Computed values

O vacancy near the interface of SiO2-on-Si(001) (structure model 3), 0.1 Å into the amorphous SiO2 from interface 1, total charge +1, reaction: Si-H-Si → Si-Si + H on a nearby anion
functional: HSE06 + transition-state theory with a kT/h prefactor
remark: one path at one site in one model; more than one step, with one saddle converged; not checked against measurements
log10 of the forward rate constant (s⁻¹) from the ZPE-corrected barrier at 125 °C: -9.4
log10 of the forward rate constant (s⁻¹) from the ZPE-corrected barrier at 400 °C: 0.0
common logarithm of the zero-point-corrected back-reaction rate in s⁻¹ at 125 °C: 0.3
common logarithm of the zero-point-corrected back-reaction rate in s⁻¹ at 400 °C: 5.7

sinoite (disilicon dinitride oxide), N-N pair (NO–NO), charge-state-specific ground-state geometry
functional: HSE06 hybrid DFT
remark: not checked against measurements
lowest eigenvalue of the elastic dipole tensor in charge state 0 (positive for lattice expansion): 3.4 eV
middle principal value of the elastic dipole tensor Pij at q = 0 (positive = expands the crystal): 5.5 eV
maximum eigenvalue of the elastic dipole tensor Pij for q = 0 (positive = expansive): 12.5 eV

monoclinic zirconia, substitutional Ni impurity at the Zr site (NiZr), charge 0, spin 1, about C1 symmetry, nucleus: Zr with 7 O at 2.05 to 2.28 Å, 3.87 Å from the atom with the most spin
functional: HSE06 hybrid DFT
remark: not checked against measurements; a lower, rearranged state exists
⁹¹Zr nuclear quadrupole coupling constant (NQCC): -35.0 MHz
electric field gradient asymmetry parameter: 0.35

In substituting for P near the pseudomorphic In0.5Ga0.5As/InP(001) interface, 2.1 Å into the InP from interface 1, at a site bonded to 4 In, Fermi level at the VBM of In0.5Ga0.5As, against tetragonal In and black P
functional: HSE06 hybrid DFT
remark: one site in one model; a hybrid's energy for a metal is a doubtful reference; not checked against measurements
defect formation energy E_f for q = +2: 2.91 eV
defect formation energy E_f for q = +1: 2.76 eV
defect formation energy E_f for q = 0: 2.91 eV
defect formation energy E_f for q = -1: 3.39 eV
defect formation energy E_f for q = -2: 4.28 eV

SiO2 (amorphous, surface OH: 4.1 nm⁻²), band of the bend of OH bonded to Si (the higher in wavenumber of 2 such; one mode per cell) at the reacting site after the step O-H* + Si(nPr)(OMe)3 → O-Si(OMe)3* + C3H8, lateral cell size 1.5 nm²
functional: rev-vdW-DF2
remark: not checked against measurements; one small patch, and a learned potential made the glass; the product may have lower forms
out-of-plane IR intensity per cell: 28 km/mol

clean (111) surface of silver, Cl atom (in Cl3Ti; bonded to Ti; one of 3 alike) of the adsorbed product of the step TiCl4 → TiCl3* + Cl*, coverage 0.87 × 10¹⁴ cm⁻²
functional: RPBE ΔSCF on r2SCAN+rVV10 geometries
remark: its lab check passed, but had no case like this; the product may have lower forms
binding energy of the Cl 2p3/2 photoemission line (zero at the Fermi level, calibrated using one measured line): 198.78 eV

HfZrO4 (space group Pc), Rh on Hf's site, net spin 1 μB at charge -2 and 0 μB at charge -3, in a metastable form at charge -2
functional: HSE06 hybrid DFT
remark: the host also self-traps holes; such values missed their lab check
emission FWHM at 0 K for hole capture in charge state -3: 0.50 eV

an interstitial O2 molecule in amorphous InGaZnO4 of low density (4.75 g/cm³), charge -2, as a peroxide ion, with O bonded to Ga at 1.90 Å, In at 2.39 Å, and O bonded to Zn at 1.96 Å, Zn at 2.08 Å
functional: r2SCAN meta-GGA
remark: a learned potential made the glass
r(O–O): 1.482 angstrom
harmonic wavenumber of the highest localised defect vibration (host immobilised): 877 cm⁻¹
mean Bader atomic charge QB of the specified O atoms: -0.71 e

bare amorphous Al2O3 substrate, B atom (in BCl2; bonded to 2 Cl, and to 2 O of the surface) of reacted BCl3 (split into BCl2 (on Al and O) and Cl (on Al)), coverage 0.90 × 10¹⁴ cm⁻²
functional: r2SCAN ΔSCF on r2SCAN+rVV10 geometries
remark: not checked against measurements; one small patch, and a learned potential made the glass; other products may be lower
B 1s core-level shift with respect to B bound to 3 Cl atoms in gaseous BCl3: -0.72 eV
B 1s BE shift, initial-state part (reference: B bonded to 3 Cl in gas-phase BCl3): 0.13 eV
B 1s final-state shift (screening part only) vs. B bonded to 3 Cl in BCl3(g): -0.85 eV

bare W(110), one impact of a neutral 75 eV Ar atom, incident along the normal, aimed at a point 0.1 Å from the highest W atom, on a line that passes 0.10 Å from W at the top and 1.48 Å from W 2.1 Å below the top, slab at 0 K, depths below the host's highest atom, negative above it
functional: r2SCAN molecular dynamics
remark: one trajectory, not a mean
projectile depth in the 21.7 fs snapshot: -1.30 angstrom
projectile depth in the 27.2 fs snapshot: -1.95 angstrom
projectile depth in the 32.3 fs snapshot: -2.58 angstrom
projectile depth in the 37.3 fs snapshot: -3.21 angstrom
projectile depth in the 42.3 fs snapshot: -3.85 angstrom

gaseous YMeCl2, name: dichloro(methyl)yttrium
functional: binary-encounter-Bethe (BEB) theory on G0W0 levels//ωB97X-D3(BJ)
remark: not checked against measurements
total ionization cross section at an incident electron energy of 10 eV: 0.0564 Å²
total ionization cross section at an incident electron energy of 12 eV: 0.496 Å²
total ionization cross section at an incident electron energy of 15 eV: 2.91 Å²
total ionization cross section at an incident electron energy of 20 eV: 6.66 Å²
total ionization cross section at an incident electron energy of 30 eV: 11.2 Å²
total ionization cross section at an incident electron energy of 50 eV: 14.6 Å²

SiH3N(CH3)2* dissociation to SiH2N(CH3)2* and H* on the Co/Si-terminated CoSi(100) surface with 13.7 preadsorbed Si atoms per nm², simulation cell of 1.17 nm² in the surface plane
functional: r2SCAN+rVV10//rev-vdW-DF2
remark: the same calculation in rev-vdW-DF2 missed its lab check on clean surfaces' barriers; the slab's lower magnetic state isn't used; it binds differently on the clean surface
ETS(covered) − ETS(clean), both relative to the gas phase: 1.96 eV